tetragonal In$_2$TeSe$_2$ (space group I4$_1$md) by r²SCAN+rVV10 => mean electron mass 0.21 m_e